Relaxed structures from a DFT study of O on Te's site beside O on Te's site in the same plane in free-standing monolayer 2H-MoTe2

They can include metastable forms and reference structures, such as a clean host or a free molecule. Learned potentials proposed many of the starting structures, and made any amorphous part.

A slab (Mo36O2Te70, charge +2), relaxed in r2SCAN+rVV10:
108
Lattice="21.2375 0 0 -10.6187 18.3922 0 0 0 20" pbc="T T F"
Te -0.023 2.049 7.937
Te -1.78 5.092 7.934
Te 3.521 2.068 8.343
Te 17.732 2.064 8.298
Te 1.758 5.102 8.304
Te 0.009 8.149 8.339
Te 14.172 2.05 8.396
Te 7.072 2.054 8.43
Te 5.298 5.126 8.417
Te 15.946 5.127 8.351
Te -3.545 8.13 8.362
Te 3.55 8.159 8.416
Te 14.15 8.174 8.42
Te -5.313 11.229 8.437
Te -1.767 11.236 8.393
Te 1.776 11.226 8.431
Te -7.09 14.31 8.44
Te -3.546 14.301 8.426
Te 0.003 14.306 8.443
Te 3.553 14.302 8.449
Te 10.612 14.3 8.42
Te -8.89 17.389 8.363
Te -5.314 17.376 8.391
Te -1.767 17.376 8.444
Te 1.776 17.374 8.443
Te 5.319 17.381 8.398
Te 8.873 17.382 8.351
Te 10.621 2.058 8.451
Te 8.848 5.118 8.467
Te 12.397 5.114 8.451
Te 7.078 8.173 8.474
Te 10.615 8.179 8.471
Te 5.314 11.236 8.468
Te 8.851 11.237 8.47
Te 12.381 11.235 8.455
Te 7.089 14.31 8.453
Mo -1.592 3.177 9.89
Mo -0.034 0.265 10.032
Mo 1.526 2.976 9.993
Mo -3.33 5.968 10.031
Mo -0.195 5.969 9.988
Mo 3.497 0.027 10.144
Mo 17.756 0.051 10.138
Mo 16.002 3.091 10.136
Mo -1.77 9.146 10.143
Mo 7.048 0.004 10.218
Mo 10.627 0.015 10.241
Mo 14.194 0.025 10.211
Mo 5.263 3.085 10.193
Mo 8.833 3.068 10.248
Mo 12.429 3.062 10.232
Mo 3.476 6.099 10.188
Mo 14.216 6.136 10.209
Mo 1.761 9.14 10.192
Mo 15.944 9.144 10.199
Mo -3.524 12.245 10.217
Mo -0.008 12.237 10.218
Mo 3.53 12.252 10.249
Mo 14.151 12.258 10.239
Mo -1.788 15.318 10.232
Mo 1.785 15.325 10.241
Mo -5.312 15.354 10.218
Mo 5.327 15.364 10.232
Mo 8.882 15.381 10.209
Mo 12.347 15.367 10.2
Mo 7.052 6.117 10.256
Mo 10.631 6.136 10.263
Mo 5.287 9.179 10.255
Mo 8.846 9.198 10.274
Mo 12.407 9.189 10.255
Mo 7.09 12.268 10.263
Mo 10.622 12.282 10.255
O -0.082 2.163 10.912
O -1.708 4.985 10.913
Te 17.963 2.198 11.837
Te 3.342 2.099 11.89
Te 1.519 4.968 11.861
Te 16.115 5.102 11.933
Te -3.462 7.998 11.914
Te -0.055 7.976 11.891
Te -8.963 17.526 11.914
Te 8.936 17.541 11.935
Te 7.015 2.051 12.015
Te 10.637 2.058 12.034
Te 14.265 2.079 11.992
Te 5.223 5.092 12.019
Te 12.453 5.107 12.026
Te 3.482 8.111 12.019
Te 14.207 8.151 12.032
Te -5.288 11.198 12.007
Te -1.768 11.158 11.992
Te 1.744 11.178 12.013
Te -7.104 14.348 12.005
Te -3.559 14.293 12.022
Te -0.005 14.287 12.019
Te 3.561 14.316 12.036
Te 7.11 14.363 12.025
Te 10.62 14.36 12.032
Te -5.381 17.414 11.995
Te -1.788 17.378 12.019
Te 1.803 17.389 12.022
Te 5.391 17.447 11.991
Te 8.841 5.105 12.052
Te 7.056 8.161 12.059
Te 10.634 8.175 12.064
Te 5.299 11.236 12.05
Te 12.397 11.245 12.051
Te 8.857 11.255 12.066

A slab (Mo36O2Te70, charge +2, net moment 2 μB), relaxed in r2SCAN+rVV10:
108
Lattice="21.2375 0 0 -10.6187 18.3922 0 0 0 20" pbc="T T F"
Te -0.019 2.05 7.942
Te -1.775 5.091 7.94
Te 3.53 2.063 8.329
Te 17.733 2.063 8.339
Te 1.757 5.101 8.292
Te 0.01 8.157 8.327
Te 14.167 2.045 8.407
Te 7.074 2.053 8.43
Te 5.296 5.124 8.419
Te 15.941 5.118 8.365
Te -3.549 8.134 8.368
Te 3.546 8.156 8.42
Te 14.145 8.17 8.414
Te -5.317 11.231 8.423
Te -1.767 11.24 8.388
Te 1.775 11.23 8.427
Te -7.09 14.304 8.425
Te -3.545 14.303 8.427
Te 0.006 14.306 8.44
Te 10.606 14.297 8.412
Te -8.889 17.383 8.37
Te -5.309 17.373 8.385
Te -1.766 17.377 8.44
Te 5.313 17.377 8.409
Te 8.863 17.378 8.366
Te 10.621 2.056 8.453
Te 8.844 5.116 8.464
Te 12.393 5.112 8.454
Te 7.075 8.171 8.463
Te 10.61 8.174 8.466
Te 5.311 11.232 8.464
Te 8.844 11.233 8.466
Te 12.376 11.232 8.452
Te 3.551 14.301 8.452
Te 7.083 14.306 8.453
Te 1.776 17.374 8.451
Mo -1.566 3.185 9.935
Mo -0.036 0.26 10.046
Mo 1.55 2.981 9.983
Mo -3.335 5.973 10.044
Mo -0.181 5.985 9.981
Mo 3.505 0.031 10.137
Mo -1.762 9.148 10.136
Mo 7.05 0.001 10.216
Mo 10.621 0.013 10.242
Mo 14.193 0.023 10.223
Mo 17.745 0.044 10.158
Mo 5.255 3.08 10.187
Mo 8.834 3.068 10.247
Mo 12.425 3.062 10.237
Mo 15.992 3.084 10.157
Mo 3.457 6.083 10.184
Mo 14.212 6.137 10.212
Mo 1.752 9.142 10.187
Mo 12.403 9.183 10.249
Mo 15.931 9.157 10.193
Mo -3.532 12.237 10.21
Mo -0.008 12.237 10.215
Mo 3.53 12.249 10.247
Mo 10.615 12.282 10.249
Mo 14.153 12.258 10.23
Mo -1.78 15.323 10.229
Mo 1.782 15.321 10.242
Mo 12.352 15.348 10.194
Mo -5.325 15.351 10.21
Mo 5.325 15.358 10.237
Mo 8.88 15.371 10.212
Mo 7.05 6.124 10.252
Mo 10.626 6.134 10.26
Mo 5.291 9.175 10.251
Mo 8.841 9.192 10.269
Mo 7.084 12.265 10.26
O -0.082 2.149 10.895
O -1.72 4.99 10.893
Te 17.94 2.182 11.849
Te 3.346 2.093 11.89
Te 1.513 4.962 11.862
Te 16.102 5.107 11.941
Te -3.471 8.021 11.9
Te -0.056 7.982 11.89
Te -8.948 17.508 11.898
Te 8.932 17.521 11.941
Te 7.013 2.05 12.009
Te 10.63 2.056 12.036
Te 14.246 2.073 12.007
Te 5.221 5.09 12.009
Te 8.835 5.105 12.049
Te 12.444 5.11 12.027
Te 3.478 8.108 12.007
Te 14.2 8.156 12.03
Te -5.294 11.203 12.005
Te -1.77 11.162 11.987
Te 1.742 11.178 12.011
Te 5.297 11.229 12.048
Te 12.395 11.243 12.039
Te -7.103 14.338 12.003
Te -3.56 14.293 12.007
Te -0.007 14.285 12.019
Te 3.555 14.309 12.037
Te 7.107 14.352 12.027
Te 10.622 14.351 12.032
Te -5.378 17.409 11.991
Te -1.791 17.376 12.02
Te 1.795 17.384 12.024
Te 5.376 17.432 12.006
Te 7.055 8.16 12.06
Te 10.629 8.173 12.059
Te 8.853 11.25 12.059

A slab (Mo36O2Te70, charge +1, net moment 1 μB), relaxed in r2SCAN+rVV10:
108
Lattice="21.2375 0 0 -10.6187 18.3922 0 0 0 20" pbc="T T F"
Te -0.018 2.053 7.946
Te -1.775 5.094 7.941
Te 3.528 2.065 8.329
Te 17.739 2.066 8.34
Te 1.761 5.103 8.298
Te 0.013 8.157 8.323
Te 14.167 2.048 8.412
Te 7.076 2.056 8.43
Te 5.3 5.123 8.421
Te 15.941 5.12 8.356
Te -3.548 8.138 8.366
Te 3.548 8.159 8.42
Te 14.142 8.172 8.418
Te -5.317 11.231 8.42
Te -1.768 11.243 8.389
Te 1.778 11.231 8.43
Te -7.092 14.306 8.424
Te -3.543 14.305 8.429
Te 0.007 14.307 8.436
Te 10.608 14.293 8.417
Te -8.885 17.384 8.367
Te -5.308 17.374 8.39
Te -1.766 17.379 8.439
Te 1.777 17.376 8.448
Te 5.315 17.374 8.408
Te 8.865 17.378 8.365
Te 10.621 2.056 8.453
Te 8.846 5.118 8.465
Te 12.394 5.115 8.453
Te 7.079 8.174 8.467
Te 10.61 8.173 8.465
Te 5.314 11.232 8.462
Te 8.843 11.233 8.467
Te 12.379 11.234 8.454
Te 3.55 14.302 8.455
Te 7.087 14.306 8.452
Mo -1.566 3.195 9.937
Mo -0.031 0.252 10.042
Mo 1.549 2.98 9.985
Mo -3.344 5.975 10.036
Mo -0.181 5.989 9.981
Mo 3.503 0.038 10.136
Mo -1.755 9.147 10.133
Mo 7.052 0.007 10.214
Mo 10.623 0.011 10.24
Mo 14.196 0.019 10.22
Mo 17.746 0.046 10.155
Mo 5.252 3.077 10.187
Mo 8.837 3.07 10.245
Mo 12.42 3.069 10.235
Mo 16 3.091 10.153
Mo 3.467 6.09 10.184
Mo 14.221 6.133 10.209
Mo 1.749 9.138 10.184
Mo 12.395 9.186 10.247
Mo 15.933 9.156 10.19
Mo -3.537 12.237 10.207
Mo -0.008 12.24 10.212
Mo 3.539 12.247 10.244
Mo -7.078 12.262 10.228
Mo 10.614 12.275 10.247
Mo -5.329 15.347 10.208
Mo -1.772 15.326 10.226
Mo 1.777 15.327 10.239
Mo 5.331 15.356 10.235
Mo 8.881 15.374 10.21
Mo 12.351 15.353 10.192
Mo 7.051 6.126 10.251
Mo 10.627 6.134 10.259
Mo 5.291 9.176 10.251
Mo 8.846 9.194 10.269
Mo 7.082 12.267 10.259
O -0.081 2.148 10.895
O -1.718 4.996 10.895
Te 17.943 2.183 11.846
Te 3.346 2.094 11.891
Te 1.52 4.969 11.857
Te 16.107 5.109 11.939
Te -3.467 8.021 11.893
Te -0.056 7.984 11.89
Te -8.945 17.51 11.899
Te 8.934 17.522 11.937
Te 7.015 2.052 12.005
Te 10.631 2.054 12.032
Te 14.247 2.076 11.996
Te 5.225 5.089 12.007
Te 8.836 5.106 12.046
Te 12.448 5.113 12.023
Te 3.479 8.112 12.005
Te 14.198 8.158 12.021
Te -5.292 11.202 12.002
Te -1.771 11.164 11.979
Te 1.744 11.18 12.002
Te 5.299 11.229 12.047
Te 12.399 11.246 12.035
Te -7.104 14.34 12
Te -3.557 14.296 11.999
Te -0.006 14.285 12.017
Te 3.554 14.311 12.029
Te 10.623 14.347 12.024
Te 7.11 14.352 12.024
Te -5.377 17.409 11.983
Te -1.79 17.377 12.016
Te 1.796 17.386 12.021
Te 5.378 17.429 12.002
Te 7.057 8.162 12.055
Te 10.63 8.172 12.059
Te 8.852 11.25 12.057

A slab (Mo36O2Te70), relaxed in r2SCAN+rVV10:
108
Lattice="21.2375 0 0 -10.6187 18.3922 0 0 0 20" pbc="T T F"
Te -0.027 2.045 7.945
Te -1.783 5.087 7.946
Te 3.515 2.064 8.343
Te 17.728 2.062 8.287
Te 1.748 5.098 8.312
Te 0.004 8.145 8.344
Te 7.066 2.053 8.44
Te 14.171 2.051 8.402
Te 5.291 5.121 8.424
Te 12.394 5.116 8.448
Te 15.945 5.127 8.357
Te -3.547 8.129 8.383
Te 3.541 8.154 8.426
Te 14.145 8.176 8.424
Te -5.316 11.227 8.439
Te -1.773 11.235 8.407
Te 1.771 11.223 8.441
Te -7.093 14.306 8.439
Te -3.547 14.301 8.448
Te 0.002 14.301 8.446
Te 7.087 14.307 8.447
Te 10.612 14.294 8.422
Te -8.893 17.388 8.38
Te -5.316 17.371 8.404
Te -1.773 17.374 8.446
Te 1.775 17.373 8.444
Te 5.322 17.378 8.401
Te 8.872 17.377 8.358
Te 10.619 2.052 8.452
Te 8.841 5.115 8.466
Te 7.074 8.171 8.47
Te 10.61 8.173 8.468
Te 5.31 11.23 8.466
Te 8.843 11.233 8.469
Te 12.382 11.236 8.463
Te 3.547 14.301 8.454
Mo -1.608 3.159 9.886
Mo -0.045 0.269 10.041
Mo 1.53 2.972 9.996
Mo -3.331 5.958 10.042
Mo -0.201 5.972 9.998
Mo 3.499 0.035 10.15
Mo 17.758 0.063 10.132
Mo 16.012 3.088 10.133
Mo 7.049 0.003 10.223
Mo 10.622 0.007 10.238
Mo 14.196 0.021 10.209
Mo 5.244 3.081 10.194
Mo 8.836 3.067 10.245
Mo 12.424 3.068 10.227
Mo 3.469 6.089 10.192
Mo 14.21 6.137 10.207
Mo -1.76 9.144 10.152
Mo 1.75 9.132 10.196
Mo 15.931 9.151 10.205
Mo -3.537 12.234 10.225
Mo -0.012 12.236 10.225
Mo 3.535 12.248 10.246
Mo -7.079 12.262 10.242
Mo -5.332 15.345 10.224
Mo -1.773 15.325 10.237
Mo 1.776 15.327 10.239
Mo 5.33 15.357 10.227
Mo 8.879 15.368 10.206
Mo 12.349 15.354 10.203
Mo 7.047 6.122 10.252
Mo 10.626 6.13 10.256
Mo 5.287 9.174 10.252
Mo 8.843 9.192 10.268
Mo 12.395 9.185 10.251
Mo 7.08 12.269 10.256
Mo 10.613 12.275 10.251
O -0.082 2.15 10.92
O -1.719 4.988 10.922
Te 17.969 2.201 11.848
Te 3.334 2.095 11.9
Te 1.514 4.961 11.865
Te 16.105 5.096 11.929
Te -3.469 8.001 11.911
Te -0.058 7.971 11.903
Te -8.965 17.52 11.909
Te 8.926 17.53 11.927
Te 7.012 2.054 12.007
Te 10.637 2.054 12.025
Te 14.266 2.08 11.979
Te 5.222 5.089 12.013
Te 8.836 5.103 12.042
Te 12.448 5.108 12.019
Te 3.479 8.108 12.013
Te 14.194 8.15 12.027
Te -5.295 11.195 12.015
Te -1.772 11.159 11.995
Te 1.745 11.177 12.009
Te 5.298 11.231 12.044
Te 12.394 11.243 12.04
Te -7.111 14.342 12.013
Te -3.558 14.296 12.013
Te -0.002 14.286 12.023
Te 3.558 14.317 12.025
Te 7.108 14.357 12.019
Te 10.615 14.35 12.027
Te -5.381 17.411 11.994
Te -1.788 17.379 12.021
Te 1.803 17.39 12.015
Te 5.395 17.446 11.98
Te 7.055 8.16 12.053
Te 10.626 8.168 12.055
Te 8.847 11.25 12.054

A slab (Mo36O2Te70, charge +1, net moment 1 μB), relaxed in HSE06:
108
Lattice="21.0747 0 0 -10.5374 18.2512 0 0 0 20" pbc="T T F"
Te -0.015 2.045 7.972
Te -1.754 5.054 7.967
Te 3.502 2.048 8.332
Te 1.748 5.064 8.301
Te 0.012 8.097 8.326
Te 7.02 2.04 8.427
Te 10.54 2.039 8.446
Te 14.058 2.03 8.413
Te 17.605 2.051 8.365
Te 5.26 5.085 8.412
Te 12.304 5.076 8.449
Te 15.824 5.077 8.36
Te -3.517 8.074 8.373
Te 3.522 8.096 8.411
Te 14.037 8.108 8.411
Te -5.274 11.145 8.415
Te 1.764 11.144 8.426
Te 12.286 11.149 8.447
Te -1.754 11.156 8.387
Te -7.036 14.196 8.418
Te -3.515 14.195 8.428
Te 0.007 14.196 8.431
Te 3.523 14.192 8.448
Te 7.034 14.199 8.448
Te 10.528 14.186 8.409
Te -5.266 17.24 8.388
Te -1.752 17.245 8.434
Te 1.762 17.242 8.446
Te 5.271 17.24 8.407
Te 8.795 17.25 8.37
Te -8.816 17.254 8.375
Te 8.78 5.078 8.454
Te 7.026 8.112 8.454
Te 10.531 8.11 8.452
Te 5.275 11.146 8.452
Te 8.777 11.148 8.454
Mo -0.033 0.248 10.05
Mo 1.55 2.963 9.99
Mo -1.544 3.179 9.962
Mo -3.321 5.927 10.042
Mo -0.17 5.951 9.985
Mo 3.483 0.037 10.134
Mo -1.738 9.082 10.131
Mo 7 0.005 10.204
Mo 10.539 0.011 10.228
Mo 14.085 0.017 10.213
Mo 17.601 0.036 10.159
Mo 8.772 3.048 10.231
Mo 12.324 3.044 10.224
Mo 5.211 3.059 10.176
Mo 15.869 3.068 10.156
Mo 3.445 6.045 10.172
Mo 7 6.08 10.233
Mo 10.546 6.088 10.242
Mo 14.114 6.09 10.199
Mo 1.741 9.066 10.173
Mo 5.253 9.106 10.232
Mo 8.782 9.124 10.248
Mo 12.301 9.113 10.23
Mo 15.807 9.088 10.181
Mo -3.509 12.141 10.197
Mo -0.009 12.147 10.202
Mo -7.021 12.169 10.214
Mo 3.514 12.153 10.229
Mo 7.03 12.171 10.241
Mo 10.532 12.182 10.23
Mo -5.289 15.228 10.198
Mo -1.755 15.21 10.215
Mo 1.763 15.206 10.227
Mo 5.287 15.236 10.223
Mo 12.258 15.23 10.182
Mo 8.817 15.256 10.2
O -0.079 2.131 10.899
O -1.702 4.959 10.897
Te 17.782 2.152 11.843
Te 3.332 2.077 11.884
Te 1.525 4.94 11.85
Te 15.974 5.073 11.934
Te -0.049 7.933 11.882
Te -3.444 7.969 11.881
Te -8.869 17.365 11.886
Te 8.861 17.376 11.931
Te 6.963 2.039 11.984
Te 10.547 2.039 12.013
Te 14.126 2.056 11.985
Te 5.191 5.055 11.987
Te 8.769 5.07 12.021
Te 12.35 5.077 12.001
Te 3.46 8.052 11.985
Te 7.007 8.101 12.028
Te 10.548 8.11 12.033
Te 14.086 8.098 12.004
Te -5.253 11.117 11.984
Te -1.756 11.085 11.966
Te 1.734 11.094 11.981
Te 5.261 11.142 12.022
Te 8.785 11.162 12.031
Te 12.303 11.158 12.009
Te -7.048 14.227 11.983
Te -3.529 14.186 11.98
Te -0.005 14.176 12
Te 3.525 14.197 12.01
Te 7.057 14.237 12.002
Te 10.543 14.232 12.006
Te -1.775 17.244 11.999
Te 1.777 17.249 12.002
Te -5.328 17.272 11.969
Te 5.325 17.285 11.993

A slab (Mo36O2Te70), relaxed in HSE06:
108
Lattice="21.0747 0 0 -10.5374 18.2512 0 0 0 20" pbc="T T F"
Te -0.025 2.033 7.962
Te -1.765 5.046 7.962
Te 3.491 2.048 8.344
Te 17.591 2.045 8.296
Te 1.737 5.059 8.314
Te 0.006 8.083 8.343
Te 7.015 2.04 8.437
Te 14.062 2.034 8.404
Te 5.257 5.085 8.417
Te 12.303 5.077 8.449
Te 15.826 5.086 8.36
Te -3.515 8.063 8.383
Te 3.519 8.094 8.418
Te 14.037 8.113 8.417
Te -5.273 11.141 8.43
Te 1.761 11.139 8.436
Te -1.756 11.15 8.397
Te -7.039 14.198 8.43
Te -3.517 14.193 8.439
Te 0.005 14.194 8.44
Te 7.036 14.2 8.449
Te 10.532 14.185 8.417
Te -5.271 17.239 8.397
Te -1.755 17.243 8.44
Te 1.763 17.241 8.445
Te 5.28 17.246 8.403
Te 8.806 17.247 8.36
Te -8.825 17.26 8.384
Te 10.541 2.038 8.451
Te 8.778 5.077 8.462
Te 7.025 8.112 8.465
Te 10.531 8.111 8.464
Te 5.273 11.148 8.462
Te 8.777 11.149 8.464
Te 12.288 11.151 8.458
Te 3.523 14.194 8.451
Mo -1.595 3.135 9.889
Mo -0.046 0.269 10.041
Mo 1.526 2.953 9.996
Mo -3.304 5.91 10.04
Mo -0.192 5.929 9.996
Mo 3.48 0.033 10.143
Mo 17.621 0.056 10.13
Mo 15.884 3.065 10.13
Mo -1.744 9.081 10.142
Mo 6.998 0.002 10.21
Mo 10.54 0.008 10.229
Mo 14.087 0.021 10.205
Mo 8.772 3.046 10.235
Mo 12.33 3.044 10.221
Mo 5.207 3.063 10.182
Mo 3.451 6.048 10.179
Mo 6.998 6.078 10.24
Mo 10.546 6.085 10.247
Mo 14.105 6.095 10.198
Mo 1.743 9.062 10.182
Mo 5.25 9.106 10.24
Mo 12.303 9.115 10.239
Mo 15.807 9.081 10.191
Mo -3.507 12.14 10.207
Mo -0.012 12.144 10.21
Mo -7.021 12.17 10.225
Mo 3.511 12.157 10.235
Mo 7.03 12.175 10.247
Mo 10.533 12.182 10.239
Mo -5.29 15.229 10.208
Mo -1.756 15.209 10.222
Mo 1.764 15.208 10.229
Mo 5.289 15.241 10.221
Mo 12.255 15.233 10.191
Mo 8.818 15.251 10.198
Mo 8.78 9.125 10.257
O -0.077 2.139 10.917
O -1.699 4.948 10.916
Te 17.821 2.178 11.837
Te 3.32 2.079 11.886
Te 1.519 4.933 11.851
Te 15.978 5.06 11.918
Te -3.443 7.947 11.891
Te -0.053 7.92 11.886
Te -8.89 17.38 11.892
Te 8.858 17.392 11.918
Te 6.96 2.039 11.987
Te 10.555 2.038 12.01
Te 14.153 2.062 11.97
Te 5.187 5.054 11.994
Te 8.77 5.067 12.026
Te 12.355 5.072 12.003
Te 3.458 8.049 11.994
Te 7.005 8.1 12.034
Te 10.548 8.108 12.038
Te 14.087 8.092 12.011
Te -5.251 11.112 11.991
Te -1.757 11.08 11.976
Te 1.733 11.092 11.986
Te 5.26 11.146 12.026
Te 8.783 11.165 12.038
Te 12.303 11.159 12.018
Te -7.053 14.232 11.991
Te -3.528 14.186 11.987
Te -0.002 14.177 12.002
Te 3.53 14.206 12.01
Te 7.057 14.248 12.003
Te 10.538 14.238 12.011
Te -1.773 17.245 12.002
Te -5.332 17.274 11.976
Te 1.787 17.255 12
Te 5.35 17.31 11.97

A slab (Mo36O2Te70, charge +2), relaxed in HSE06:
108
Lattice="21.0747 0 0 -10.5374 18.2512 0 0 0 20" pbc="T T F"
Te -0.015 2.051 7.98
Te -1.751 5.049 7.97
Te 3.506 2.051 8.314
Te 1.756 5.067 8.286
Te 0.017 8.102 8.305
Te 7.024 2.041 8.412
Te 10.54 2.041 8.44
Te 14.058 2.031 8.417
Te 17.619 2.056 8.414
Te 5.264 5.084 8.404
Te 8.78 5.079 8.446
Te 12.304 5.076 8.445
Te 15.823 5.072 8.35
Te -3.519 8.078 8.359
Te 3.525 8.099 8.402
Te 7.027 8.112 8.443
Te 10.528 8.109 8.443
Te 14.033 8.102 8.407
Te -5.277 11.147 8.4
Te 1.767 11.147 8.411
Te 5.276 11.146 8.442
Te 8.775 11.145 8.445
Te 12.282 11.146 8.433
Te -1.752 11.159 8.374
Te -7.036 14.195 8.404
Te -3.514 14.197 8.41
Te 0.009 14.199 8.42
Te 3.525 14.192 8.443
Te 7.036 14.2 8.445
Te 10.52 14.186 8.406
Te -8.814 17.25 8.36
Te -5.266 17.243 8.376
Te -1.751 17.248 8.426
Te 1.764 17.243 8.439
Te 5.27 17.237 8.406
Te 8.794 17.254 8.363
Mo 1.566 2.968 9.98
Mo -1.498 3.217 10.026
Mo -3.346 5.942 10.04
Mo -0.155 5.966 9.971
Mo 3.477 0.044 10.12
Mo -0.027 0.219 10.054
Mo -1.734 9.077 10.115
Mo 6.998 0.011 10.193
Mo 10.542 0.013 10.222
Mo 14.086 0.014 10.214
Mo 17.596 0.015 10.178
Mo 8.768 3.049 10.224
Mo 12.319 3.048 10.223
Mo 5.215 3.052 10.165
Mo 15.858 3.077 10.174
Mo 3.443 6.045 10.161
Mo 7.001 6.083 10.225
Mo 10.547 6.09 10.237
Mo 14.125 6.078 10.199
Mo 1.737 9.071 10.161
Mo 5.257 9.107 10.224
Mo 8.779 9.122 10.241
Mo 12.297 9.113 10.222
Mo 15.808 9.09 10.168
Mo -3.511 12.145 10.183
Mo -0.004 12.148 10.19
Mo 3.515 12.149 10.222
Mo -7.025 12.167 10.202
Mo 7.03 12.171 10.236
Mo 10.53 12.178 10.222
Mo -5.287 15.229 10.185
Mo -1.759 15.207 10.204
Mo 1.763 15.209 10.222
Mo 5.292 15.233 10.223
Mo 12.258 15.231 10.17
Mo 8.813 15.272 10.201
O -0.088 2.116 10.877
O -1.71 4.968 10.88
Te 17.762 2.137 11.831
Te 1.531 4.947 11.844
Te 3.34 2.078 11.877
Te -0.046 7.942 11.874
Te -3.445 7.987 11.871
Te -8.853 17.355 11.879
Te 8.87 17.37 11.949
Te 6.964 2.038 11.98
Te 10.539 2.04 12.01
Te 14.105 2.054 11.993
Te 5.192 5.054 11.976
Te 8.768 5.071 12.016
Te 12.346 5.08 12.001
Te 15.974 5.087 11.951
Te 3.46 8.055 11.974
Te 7.006 8.101 12.025
Te 10.545 8.112 12.03
Te 14.085 8.102 11.993
Te -5.254 11.121 11.973
Te -1.757 11.086 11.952
Te 1.733 11.095 11.975
Te 5.261 11.139 12.018
Te 8.785 11.159 12.027
Te 12.303 11.158 12.003
Te -7.046 14.225 11.972
Te -3.53 14.186 11.972
Te -0.008 14.175 11.991
Te 3.522 14.191 12.005
Te 7.058 14.231 12.002
Te 10.546 14.228 11.996
Te -1.779 17.243 11.989
Te 1.771 17.246 12.003
Te -5.331 17.273 11.957
Te 5.31 17.266 12.006

A slab (Mo36O2Te70, charge -1, net moment 1 μB), relaxed in r2SCAN+rVV10:
108
Lattice="21.2375 0 0 -10.6187 18.3922 0 0 0 20" pbc="T T F"
Te -0.018 2.039 7.937
Te -1.771 5.082 7.937
Te 3.526 2.067 8.345
Te 17.728 2.062 8.287
Te 1.766 5.099 8.31
Te 0.011 8.144 8.347
Te 7.075 2.052 8.442
Te 14.171 2.055 8.415
Te 5.303 5.121 8.428
Te 15.939 5.133 8.378
Te -3.557 8.124 8.397
Te 3.545 8.158 8.432
Te 14.138 8.181 8.432
Te -5.319 11.237 8.437
Te -1.773 11.232 8.408
Te 1.773 11.23 8.446
Te -7.092 14.312 8.439
Te -3.544 14.303 8.449
Te 10.612 14.294 8.432
Te -8.89 17.388 8.381
Te -5.311 17.374 8.405
Te -1.768 17.375 8.449
Te 5.321 17.381 8.414
Te 8.871 17.374 8.366
Te 10.621 2.051 8.464
Te 8.843 5.114 8.478
Te 12.385 5.114 8.455
Te 7.076 8.174 8.486
Te 10.61 8.174 8.486
Te 5.31 11.235 8.478
Te 8.843 11.236 8.483
Te 12.382 11.242 8.473
Te 0.003 14.303 8.451
Te 3.547 14.306 8.463
Te 7.083 14.308 8.458
Te 1.777 17.376 8.455
Mo -1.597 3.153 9.874
Mo -0.038 0.272 10.038
Mo 1.534 2.97 9.99
Mo -3.301 5.94 10.043
Mo -0.189 5.963 9.99
Mo 3.501 0.036 10.146
Mo 17.759 0.068 10.137
Mo 16.018 3.079 10.139
Mo -1.757 9.142 10.149
Mo 7.055 0.003 10.224
Mo 10.621 0.004 10.246
Mo 14.194 0.024 10.219
Mo 5.261 3.082 10.196
Mo 12.42 3.072 10.238
Mo 3.484 6.091 10.193
Mo 14.18 6.145 10.215
Mo 1.755 9.142 10.198
Mo 15.914 9.174 10.21
Mo -3.538 12.236 10.223
Mo -0.014 12.238 10.226
Mo -7.075 12.274 10.244
Mo -5.33 15.348 10.222
Mo -1.771 15.328 10.238
Mo 1.774 15.328 10.246
Mo 5.328 15.359 10.238
Mo 8.875 15.364 10.213
Mo 12.355 15.357 10.206
Mo 8.837 3.064 10.254
Mo 7.049 6.118 10.261
Mo 10.625 6.123 10.269
Mo 5.284 9.18 10.261
Mo 8.844 9.198 10.281
Mo 12.396 9.194 10.262
Mo 3.533 12.256 10.254
Mo 7.079 12.274 10.268
Mo 10.614 12.277 10.261
O -0.073 2.147 10.914
O -1.699 4.977 10.914
Te 17.982 2.208 11.845
Te 3.34 2.099 11.891
Te 1.527 4.962 11.856
Te 16.101 5.105 11.916
Te -3.477 7.998 11.895
Te -0.054 7.965 11.892
Te -8.961 17.524 11.905
Te 8.931 17.531 11.923
Te 7.016 2.05 12.012
Te 10.636 2.05 12.032
Te 14.269 2.084 11.984
Te 5.226 5.087 12.017
Te 12.442 5.107 12.034
Te 3.478 8.109 12.014
Te 14.192 8.156 12.035
Te -5.295 11.208 12.019
Te -1.773 11.154 11.99
Te 1.742 11.181 12.01
Te 12.399 11.253 12.045
Te -7.107 14.35 12.015
Te -3.557 14.297 12.008
Te -0.005 14.286 12.024
Te 3.555 14.32 12.033
Te 7.106 14.361 12.029
Te 10.618 14.355 12.03
Te -5.38 17.414 11.99
Te -1.789 17.377 12.024
Te 1.803 17.391 12.021
Te 5.397 17.452 11.985
Te 8.834 5.1 12.051
Te 7.054 8.161 12.058
Te 10.628 8.17 12.061
Te 5.295 11.235 12.051
Te 8.848 11.255 12.063
